First-principles data

Task: estimate the r²SCAN result for Co₃Ge₂(022̄1) [R3̄m].
Answer: workfunction 4.61 eV

Task: estimate the r2SCAN+rVV10, with faces that a learned potential relaxed and DFT didn't result for Pd₃₃Se₄ [Amm2].
Answer: energy of formation of a 5 nm nanocrystal based on surface slabs optimised with an ML potential instead of DFT 0.093 eV/atom